Simulation summary

[MACE-MPA-0 (machine-learned potential)] HfZr₂GeS₈ [C222]: cell volume per atom = 24.4 Å^3/atom
[HSE06] MnRuRhGa [R3m]: cell volume per atom = 13.6 Å^3/atom